Computed values

## magnesium hafnium fluoride (MgHfF₆) (space group C2/m)
rev-vdW-DF2 results
E_f: -3.78 eV/atom

## CaSiO₂S (space group P4mm)
PBEsol results
E_f: -2.32 eV/atom

## ordered Si₁.₅Sn₀.₂₅Ge₀.₂₅C (space group Cm)
optPBE-vdW results
E_f: 0.48 eV/atom

## rhodium platinum germanide (RhPt₂Ge₂) (space group P-3m1)
vdW-DF3-opt1 results
E_f: -0.28 eV/atom